First-principles data

Calculations on the reaction pyridine → C5H4N* + H* (by C-H scission) on Cu(111) (clean surface) (0.88 nm² periodic slab model) with r2SCAN+rVV10 (remark: this method missed its lab check on barriers) yield a barrier height measured from the adsorbed state of 1.07 eV and a TS energy relative to separated reactants of 0.09 eV. With RPBE//r2SCAN+rVV10, we obtain for the reaction O-SiHMe2* + H → O-SiHMe(CH2)* + H2 (hydrogen abstraction by a radical; following O-H* + SiH2Me2 → O-SiHMe2* + H2; the grafted Si is bonded to one O of the surface) on low-cristobalite SiO2(101) carrying 4.9 single (Q³) SiOH groups per 100 Å² (computational cell spanning 1.63 nm^2) (remark: not checked against measurements) an intrinsic activation energy (adsorbed state to transition state) of 0.24 eV, an E_TS relative to the separated reactants of 0.31 eV, an activation barrier for the reverse reaction, starting from the adsorbed products of 0.42 eV and an effective activation barrier E_eff (maximum height of any state above any preceding state, desorption included) of 0.31 eV.